{"compound": "Cu8Ge", "space_group": "I4/mmm", "method": "r2SCAN", "density [g/cm³]": 9.034, "mean distance to the nearest neighbour [Å]": 2.534, "lattice constant a [Å]": 7.660, "lattice constant c [Å]": 3.640, "mean distance from the Cu site to its 12 nearest neighbours [Å]": 2.559}
{"compound": "Cs2 I6 In1 La1", "space_group": "P4/mmm", "method": "r2SCAN", "density [g/cm³]": 3.914, "mean distance to the nearest neighbour [Å]": 3.344, "lattice constant a [Å]": 6.436, "lattice constant c [Å]": 13.12, "mean distance from the La site to its 6 nearest neighbours [Å]": 3.179}
{"compound": "Mo3 Ru1 V4", "space_group": "P4/mmm", "method": "r2SCAN", "density [g/cm³]": 8.712, "mean distance to the nearest neighbour [Å]": 2.635, "lattice constant a [Å]": 3.040, "lattice constant c [Å]": 12.22, "mean distance from the Ru site to its 14 nearest neighbours [Å]": 2.804}
{"compound": "Ag2ZnGeSe3Te", "space_group": "Ama2", "method": "r2SCAN", "density [g/cm³]": 5.660, "mean distance to the nearest neighbour [Å]": 2.478, "lattice constant a [Å]": 8.157, "lattice constant b [Å]": 8.172, "lattice constant c [Å]": 12.64}
{"compound": "Mn1 Nb1 O6 Sr2", "space_group": "Fm-3m", "system": "started as I4/mmm", "method": "r2SCAN", "density [g/cm³]": 5.573, "mean distance to the nearest neighbour [Å]": 2.143, "lattice constant a [Å]": 7.934, "shortest distance from Nb to another atom [Å]": 1.976}
{"compound": "Fe7TlN2", "space_group": "P4/mmm", "method": "PBEsol", "density [g/cm³]": 9.595, "mean distance to the nearest neighbour [Å]": 2.025, "lattice constant a [Å]": 3.811, "lattice constant c [Å]": 7.428, "mean distance from the Tl site to its 12 nearest neighbours [Å]": 2.767}
{"compound": "Pd3 Sc4", "space_group": "R-3m", "method": "r2SCAN", "density [g/cm³]": 6.003, "mean distance to the nearest neighbour [Å]": 2.802, "lattice constant a [Å]": 4.615, "lattice constant c [Å]": 22.45, "mean distance from the Pd site to its 8 nearest neighbours [Å]": 2.830}
{"compound": "S6 Se2 Sn3 Ta1", "space_group": "Pm", "method": "rev-vdW-DF2", "density [g/cm³]": 5.213, "mean distance to the nearest neighbour [Å]": 2.552, "lattice constant a [Å]": 6.520, "lattice constant b [Å]": 3.671, "lattice constant c [Å]": 11.81, "β of the conventional cell [°]": 90.28}